DFT results

Crystal; Case; Theory; Remark; Result
TiCl4 adsorbed on bare amorphous HfO2; coverage 0.84 per nm², intact; r²SCAN+rVV10; "partly dissociated, with a bond stretched by over 18%; one small patch, and a learned potential made the glass"; "Bader charge on the adsorbate (net, positive for electron loss) -0.25 e; change in vacuum level on adsorption 0.97 eV"
SiOC(CH₃)(CHC(CH₃)(O))(ads) on Mo(321); -; rev-vdW-DF2; -; "Bader charge on the adsorbate (net) -1.39 e; adsorption-induced work function change at a coverage of one adsorbate per 1.11 nm² -0.42 eV; highest harmonic vibrational frequency of the adsorbate 3033 cm-1"
CH3CH adsorbed on Ru(10-15); -; rev-vdW-DF2; -; "Bader charge on the adsorbate (net) -0.32 e; adsorption-induced work function change at a coverage of one adsorbate per 1.35 nm² -0.18 eV; highest harmonic vibrational frequency of the adsorbate 2980 cm-1"
atomic N adsorbed on dried amorphous SiO2, with strained, exposed Si and 1.4 free OH per nm²; coverage 0.69 per nm²; r²SCAN+rVV10; "one small patch, and a learned potential made the glass; the surface is metastable, as it has a lower form; a bond of the surface opens"; "Bader charge on the adsorbate (net, positive for electron loss) -0.64 e; change in vacuum level on adsorption 0.07 eV; unsigned net spin moment of the adsorbate by Hirshfeld population analysis 0.71 Bohr magnetons"
BBr₃ on the bare copper (111) surface; coverage 1.14 per nm², intact; r²SCAN+rVV10; at best metastable, as a reacted form is lower in r2SCAN+rVV10; "Bader charge on the adsorbate (net, positive for electron loss) -0.60 e; work function shift upon adsorption -0.20 eV"
Al(acac)3 precursor on hydroxylated α-Al₂O₃(0001) (bridging OH density 15.3 per nm²); coverage 0.73 per nm², intact; r²SCAN+rVV10; -; "Bader charge on the adsorbate (net, positive for electron loss) 0.02 e; change in vacuum level on adsorption -0.46 eV"
CH₃CCH₂ on Al-terminated γ-TiAl(110); -; rev-vdW-DF2; -; "Bader charge on the adsorbate (net) -2.07 e; adsorption-induced work function change at a coverage of one adsorbate per 1.37 nm² -0.31 eV; highest harmonic vibrational frequency of the adsorbate 2948 cm-1"
NH adsorbed on a bare TiN(100) slab; coverage 0.86 per nm², intact; r²SCAN+rVV10; "the program warned about an electronic state; a bond of the surface opens"; "Bader charge on the adsorbate (net, positive for electron loss) -0.89 e; work function shift upon adsorption 0.42 eV; unsigned net spin moment of the adsorbate by Hirshfeld population analysis 0.00 Bohr magnetons"
MoOCl₄ on H-terminated diamond(100)-(2×1), one H per dimer atom; coverage 0.99 per nm², intact; r²SCAN+rVV10; the gap nearly closes, so it's sensitive to the cell and method; "Bader charge on the adsorbate (net, positive for electron loss) -0.41 e; change in vacuum level on adsorption 1.89 eV; unsigned net spin moment of the adsorbate by Hirshfeld population analysis 0.44 Bohr magnetons"
Ti(C6H6)2 adsorbed on Si-terminated C54-TiSi2(111) precovered with 17.6 Si per nm²; 1.82 nm² cell; rev-vdW-DF2; the layer is metastable; "Bader charge on the adsorbate (net) 0.51 e; adsorbate-induced work function change -1.27 eV; highest harmonic vibrational frequency of the adsorbate 3127 cm-1"
iPrOH adsorbed on Si(100)-(2×1), with one H on each dimer atom; coverage 0.85 per nm², intact; r²SCAN+rVV10; -; "Bader charge on the adsorbate (net, positive for electron loss) -0.02 e; change in vacuum level on adsorption -0.36 eV"
N₂H₄ adsorbed on W(110)-(2×1)-O with 0.5 ML O in threefold hollows; coverage 0.88 per nm², intact; r²SCAN+rVV10; -; "Bader charge on the adsorbate (net, positive for electron loss) 0.18 e; work function shift upon adsorption -1.36 eV"